DFT results

- Cr2Ru3Ir3 (Fmmm): PET-OMat-S (machine-learned potential) (remark: doubtful: the cell and its end members may not have kept one structure) energy relative to the composition-weighted average of CrIr3 and CrRu3 in their Pm-3m forms -29.96 meV/atom
- Cr2RuIr5 (I4/mmm): DFT (LDA) (remark: doubtful: it includes the strain energy of another functional's geometry) energy relative to the composition-weighted average of CrIr3 and CrRu3 in their Pm-3m forms -12.49 meV/atom